Computed values

DFT-HSE06 run on vacant O site near the boundary between HfO2 and GaN(0001), 3.7 Å from the Ga-face GaN (0001) interface (interface 1) into the amorphous HfO2, bonded to 3 Hf (remark: one site in one model; one charge is only metastable; the glass itself may hold the carrier; not converged with the cell's size; this method missed its lab check; includes rebonding) finished: vertical charge transition level above the GaN VBM (charge 0 → +1) = 2.46 eV, reorganisation energy released in charge state +1 after vertical charge transition from 0 = 1.61 eV, total mass-weighted displacement, +1/0 = 25.5 amu^½ Å
DFT-HSE06 run on V_Ga near the SiO2/(1-100)-oriented GaN interface, 0.6 Å deep in GaN from interface 2, site coordinated by 3 N and 1 O (remark: one site in one model; a metastable level; a nearby site is lower; a lower state of another sort isn't counted; includes a wider rearrangement of the stack; not converged with the cell's size; this method missed its lab check; includes rebonding) finished: vertical charge transition level above the GaN VBM (charge -2 → -1) = 1.28 eV, reorganisation energy released in charge state -1 after vertical charge transition from -2 = 1.69 eV, total mass-weighted displacement, -1/-2 = 25.8 amu^½ Å
DFT-HSE06 run on vacant N site near the boundary between Si3N4 and GaN(1-100), 3.4 Å into the GaN from interface 2, site bonded to 4 Ga (remark: one site in one model; this method missed its lab check) finished: vertical charge transition level above the GaN VBM (charge +1 → 0) = 3.59 eV, reorganisation energy released in charge state 0 after vertical charge transition from +1 = 0.74 eV, vertical charge transition level above the GaN VBM (charge 0 → +1) = 2.05 eV, reorganisation energy released in charge state +1 after vertical charge transition from 0 = 0.80 eV, total mass-weighted displacement, +1/0 = 3.2 amu^½ Å
DFT-HSE06 run on gallium vacancy near the heterointerface of pseudomorphic Al0.25Ga0.75N grown on GaN(0001), 3.6 Å into the GaN from interface 1 (Ga-face (0001) GaN against Al0.25Ga0.75N), site bonded to 4 N (remark: one site in one model; this method missed its lab check) finished: vertical charge transition level above the GaN VBM (charge -2 → -3) = 2.91 eV, reorganisation energy released in charge state -3 after vertical charge transition from -2 = 0.69 eV, vertical charge transition level above the GaN VBM (charge -3 → -2) = 1.69 eV, reorganisation energy released in charge state -2 after vertical charge transition from -3 = 0.53 eV, total mass-weighted displacement, -2/-3 = 1.8 amu^½ Å
DFT-HSE06 run on N_O centre near the interface of Al2O3-capped GaN(0001), 4.6 Å from the N-face GaN (000-1) interface (interface 2) into the amorphous Al2O3, bonded to 3 Al (remark: one site in one model; this method missed its lab check; includes rebonding) finished: vertical charge transition level above the GaN VBM (charge 0 → -1) = 3.81 eV, reorganisation energy released in charge state -1 after vertical charge transition from 0 = 2.10 eV, vertical charge transition level above the GaN VBM (charge -1 → 0) = -0.07 eV, reorganisation energy released in charge state 0 after vertical charge transition from -1 = 1.78 eV, total mass-weighted displacement, 0/-1 = 4.3 amu^½ Å